First-principles data

m-hafnium(IV) oxide, interstitial Hf (Hfᵢ), net spin 0 μB at charge 0 and 1 μB at charge -1 | HSE06 (remark: from an extrapolated curve; such barriers missed their lab check, and real ones can be far lower) | Marcus capture barrier (electron capture at charge 0) 0.02 eV
Al(CH3CH(CH2)CH3)2(Me-amd) adsorbed on Al/Sc-terminated Al3Sc(111), Me-amd: N,N'-dimethylacetamidinate | rev-vdW-DF2 (remark: this method missed its lab check on binding energies) | harmonic free energy of adsorption at 10 Pa (200 °C) 0.11 eV | harmonic free energy of adsorption at 10 Pa (300 °C) 0.45 eV | harmonic free energy of adsorption at 10 Pa (400 °C) 0.80 eV
aqueous cleavage of the Si-O bond of Si(CH3)3-OSi(OH)3 (a cluster model of a silylated oxide or low-k film) by HF, 3 further explicit waters, etchant at 1 mol/L, associative path | ωB97M-V/SMD//B3LYP-D4 (remark: this method missed its lab check) | electronic energy of the reactant complex relative to the separated reactants -44.0 kJ/mol | electronic energy of the first transition state relative to the separated reactants (Si-F forms and 2 H transfers) 42.7 kJ/mol | electronic energy of the intermediate relative to the separated reactants (adduct) 37.7 kJ/mol | electronic energy of the second transition state relative to the separated reactants (Si-O breaks and 2 H transfers) 41.9 kJ/mol | electronic energy of the product complex relative to the separated reactants -48.6 kJ/mol
a-Al₂O₃/a-InGaZn₄O₇ interface with a nearby oxygen vacancy, 0.1 Å into the amorphous Al2O3 from interface 1, at a site bonded to 2 Al + 2 Zn | HSE06 (remark: one site in one model; a metastable level; not converged with the cell's size; this method missed its lab check) | transition level above valence band of amorphous InGaZn4O7 (+1/0) 2.24 eV | transition level below conduction band of amorphous InGaZn4O7 (+1/0) 0.23 eV | transition level above valence band of amorphous Al2O3 (+1/0) 2.10 eV | transition level below conduction band of amorphous Al2O3 (+1/0) 3.34 eV
non-crystalline Al₂SiO₅, one H2 molecule | r²SCAN+rVV10 (remark: not checked against measurements; a learned potential made the glass; in some cells counted from a lower form of the glass) | barrier to diffusion (highest point of the easiest path through the glass, relative to the lowest site, median over 5 cells) 1.29 eV | barrier to diffusion with zero-point energy (highest point of the easiest path through the glass, relative to the lowest site, median over 5 cells) 1.32 eV
CCO adsorbed on Mo(110) | rev-vdW-DF2 | shortest bond from adsorbate C to surface Mo 2.04 Å | shortest bond from adsorbate O to surface Mo 2.24 Å | C-C bond length within the adsorbate 1.38 Å | C-O bond length within the adsorbate 1.28 Å
extra bismuth atom in CH₂-bridged organosilicate glass (SiCOH) with a CH₂ bridge fraction of 0.25, charge -1, mean over cells' lowest sites | r2SCAN (remark: this method missed its lab check; the glass is a bond-switching model) | distance from Bi to its nearest atom 1.80 Å
a-Ga-Zn-O (cation ratio Ga:Zn = 5:1), Zn atom (neighbours O at 1.89, 1.92 and 1.97 Å; nearest metal Ga at 2.91 Å; 2.0 Å from the defect) at an O vacancy holding one H (charge 0; as H on metal; the missing O was bonded to 2 Ga and 1 Zn; nearest metals Ga at 1.8 Å, Zn at 2.0 Å, Ga at 2.2 Å, Ga at 2.6 Å and Ga at 2.8 Å) | r2SCAN (remark: a learned potential made the glass; this form is never the stable one in HSE06) | net s spin on the atom (in its PAW sphere) 0.031 electrons | net p spin on the atom (in its PAW sphere) 0.035 electrons | net d spin on the atom (in its PAW sphere) 0.009 electrons
non-polar orthorhombic (Pbcn) HfO2 with uncompensated vacancies on 1.56% of the O sites, clamped to the polar phase's (001) plane at -2% biaxial strain, in its own lowest orientation, Hf32O63 cell | HSE06 on r²SCAN+rVV10 geometries (remark: not checked against measurements) | highest filled level relative to the polar Pca21 film's (aligned at the anions) 0.08 eV | lowest empty level relative to the polar Pca21 film's (aligned at the anions) 0.14 eV
the transition state of the gas-phase addition WOF4 + HCl → W(OH)ClF4, singlet path | ωB97X-D3(BJ) | magnitude of the imaginary frequency 1176 cm-1 | total Hirshfeld charge on the first reactant's atoms -0.06 e
TiN(111), with a full layer of NH in the places of the next N, butanethiol adsorbed, 0.93 nm² cell | transition-state theory on optB88-vdW//r²SCAN+rVV10 (remark: not checked against measurements) | Arrhenius activation energy of molecular desorption (250 °C) 0.57 eV | log10 of the rate constant of molecular desorption in s⁻¹ (150 °C) 10.3 | log10 of the rate constant of molecular desorption in s⁻¹ (250 °C) 11.6 | log10 of the rate constant of molecular desorption in s⁻¹ (350 °C) 12.5 | log10 of the rate constant of molecular desorption in s⁻¹ (450 °C) 13.1
amorphous Si3N4 with 4.3 NH2 and 4.3 NH per nm², benzotriazole adsorbed, 1.16 nm² cell, gas at 10 Pa | transition-state theory on HSE06-D3(BJ)//r²SCAN+rVV10 (remark: not checked against measurements; one patch of a glass that a learned potential made; the slab has a lower form) | log10 of the equilibrium fractional coverage by the intact molecule, ignoring reactions (250 °C) -2.6
the gas-phase reaction SiH3(NHMe) → SiH3 + NHMe | ωB97M(2)//PBE0-D3(BJ) (remark: not checked against measurements) | bond dissociation enthalpy at 298 K 404.7 kJ/mol
methylated amorphous SiO₂ as a model for SiOCH, with 2.8 Si–CH₃ nm⁻² and 1.4 OH nm⁻², reaction O-H* + Ru(EtCp)2 → O-Ru(EtCp)* + EtCpH (Ru(EtCp)2 = bis(ethylcyclopentadienyl)ruthenium) at a full inhibitor layer of (tert-butyl)(dimethylamino)dimethylsilane (bound by SiMe2(tBu)(NMe2) + H* → SiC6H15* + C2H7N; 0.7 per nm²), 1.45 nm² cell, gas at 10 Pa | transition-state theory on HSE06-D3(BJ)//r²SCAN+rVV10 (remark: not checked against measurements; one patch of a glass that a learned potential made; the slab may have a lower form; with estimated vibrations) | log10 of the net rate per site in s⁻¹, ignoring competing reactions (150 °C) -24.7 | log10 of the net rate per site in s⁻¹, ignoring competing reactions (250 °C) -19.3 | log10 of the net rate per site in s⁻¹, ignoring competing reactions (350 °C) -16.1
interstitially dissolved carbon at the asymmetric 86° boundary between (8 -9 1 5) and (4 -3 -1 -15) facing planes in hcp ruthenium, site ranked 2 of 84 from the most stable by a learned potential, 0.97 solute atoms per nm² | RPBE (remark: not checked against measurements) | segregation energy from its most stable site in bulk Ru (negative if bound) -1.31 eV
gaseous GeMe2(NH2)2, name: diaminodimethylgermane | CCSD(T)//ωB97X-D3(BJ) (remark: not checked against measurements) | vertical ionization energy 8.93 eV | adiabatic ionization energy 8.33 eV